formula	space group	theory	compression modulus [GPa]
Ba3W2O9	No. 167	r²SCAN	77